Simulation summary

With HSE06, we obtain for a defect pair of silicon-site hafnium and oxygen-site sulfur in quartz (silicon(IV) oxide) (P3$_{2}$21) (charge +1, spin 1/2, about C1 symmetry, nucleus: Hf with 5 O at 1.89 to 2.54 Å and 1 S at 2.74 Å, part of the defect, 2.74 Å from the atom with the most spin) an atomic spin population (Voronoi partitioning) of -0.011 electrons and a d-projected spin magnetization within the atom's PAW sphere of -0.008 electrons. Calculations on a surface Hf atom (bonded to 7 O; 1.8 Å below the adsorbate-free surface's top heavy atom) beside intact adsorbed NbCl5 on monoclinic HfO$_{2}$($\bar{1}$11) hydroxylated to 2.3 bridged and 2.3 terminal OH groups/nm² (adsorbate coverage of 0.76 per nm²) with PBEsol ΔSCF on r2SCAN+rVV10 geometries (remark: its lab check passed, but had no case like this; its calibration, in a metal, may not carry over; a bond of the surface opens; less sure for a transition metal in a compound) yield a Hf 4f7/2 BE (vs. E$_{vac}$ of the adsorbate-free surface, one-point calibration to experiment) of 21.12 eV.